Computed values

[r2SCAN+rVV10] La2CoZnB (space group P4/nmm): ΔH_f = -0.34 eV atom⁻¹